Simulation summary

Within DFT-HSE06, H_i^{0} in Zr2TiC3 (I4/mmm, tetragonal) (30-atom supercell, referenced to the pure elements) (remark: doubtful: it includes the strain energy of another functional's geometry) is found to have a defect formation energy of 0.39 eV. Li_Mg in MgAg2Zn (Fm-3m, cubic) (sublattice concentration 1/8) was studied in r2SCAN+SOC (remark: doubtful), where its substitutional energy equals -0.08 eV. A neutral Te vacancy in AgNiTe2 (R-3m) (28-atom cell, from the pure elements) was studied in DFT-PBEsol, where its defect formation energy equals 1.31 eV. Within PET-OMat-S+D3(BJ) (machine-learned potential), a neutral N vacancy (next to 1 In and 5 Sc) in YSc3In2N6 (Amm2) (24-atom cell, from the pure elements) is found to have a defect formation energy of 3.32 eV. Sc6AlGaO (F-43m, cubic) was studied in DFT-HSE06, where its DOS within ~0.4 eV of EF equals 0.795 states/eV per atom, its Hill shear modulus equals 49.00 GPa, its Young's modulus (Voigt–Reuss–Hill average) equals 123.2 GPa, its maximum zone-centre phonon frequency ω_max of the modelled cell equals 433.6 cm⁻¹, its mixing energy relative to Sc6Ga2O and Sc6Al2O in the Fm-3m structure equals 0.075 meV per atom and its Poisson's ratio (Voigt–Reuss–Hill average) equals 0.257. V_Sn^{0} (4-fold site) in Sr2Ir4ZnSn3 (P-4m2, tetragonal) (supercell size: 30 atoms) was studied in mTASK, where its DOS within ~0.4 eV of EF equals 0.436 states/eV per atom. Within DFT-PBEsol, a (001) slab of dizirconium carbide (Zr2C) (~9 Å thick, outermost Zr replaced by V) is found to have a DOS within ~0.2 eV of EF of 0.879 states/eV per atom. Ti2VGe2 (P4/mbm, tetragonal) was studied in DFT-r2SCAN, where its DOS within ~0.2 eV of EF equals 0.529 states/eV per atom. Mg2Cd2HgTe5 (100) (Imm2, orthorhombic) (6.9 Å thick layer) was studied in DFT-HSE06, where its γ_surf equals 0.28 J/m2. CuCd2InS4 (I-42m, tetragonal) was studied in DFT-HSE06, where its volume equals 23.6 A^3/atom. ZrNb2C2 (100) (Immm, orthorhombic) (6.4 Å thick layer) was studied in DFT-HSE06, where its theoretical band gap equals 0.00 eV. As_C in CN (Pnnm, orthorhombic) (sublattice concentration 1/16) was studied in DFT-HSE06 (remark: doubtful), where its theoretical largest eigenvalue gap in the neighborhood of the Fermi level equals 1.698 eV. Within DFT-PBEsol, Cd2Zn4STe2Se3 (Cm, monoclinic) is found to have an E_form of -0.54 eV/atom. BaMgPb (P4/nmm, tetragonal) was studied in DFT-r2SCAN, where its bulk elastic modulus equals 31 GPa. ZrCoGe (001) (Pnma, orthorhombic) (14.3 Å thick layer) was studied in DFT-PBEsol, where its work function Φ equals 3.57 eV. Ti_Mo^{0} in Ti4Mo (P-1, triclinic) (supercell size: 30 atoms) was studied in MS-B86bl, where its DOS within ~0.4 eV of EF equals 1.373 states/eV per atom. Au3TaSe4 (P-43m, cubic) was studied in EV93, where its average electron effective mass equals 0.23 m_0. Cu2InAlS3Se (P1, triclinic) was studied in DFT-HSE06, where its theoretical band gap equals 1.98 eV. Within r2SCAN+SOC, La3Rh2In3 (10-10) (P-62m, hexagonal) (13.2 Å thick layer) (remark: doubtful: it includes the strain energy of another functional's geometry) is found to have a γ_surf of 0.99 J/m2. Within DFT-HSE06, SrBeAsH (11-20) (P3m1, trigonal) (4.0 Å thick layer) is found to have a γ_surf of 0.75 J/m2. SrSn2As2 (R-3m, rhombohedral) was studied in DFT-HSE06 (remark: doubtful: it includes the strain energy of another functional's geometry), where its E_form equals -0.59 eV/atom. Fe_Co in W2IrCo (P4/mmm, tetragonal) (sublattice concentration 1/8) was studied in DFT-PBEsol, where its DOS within ~0.4 eV of EF equals 0.642 states/eV per atom. Within r2SCAN+D3(BJ), Au_Ta (site 1 of 2) in 4Hb-tantalum(IV) sulfide (sublattice concentration 1/12) is found to have a DOS within ~0.4 eV of EF of 0.501 states/eV per atom. Within r2SCAN+SOC, Mg3LaY2Ir3 (010) (Amm2, orthorhombic) (18.8 Å thick layer) is found to have a theoretical band gap of 0.00 eV.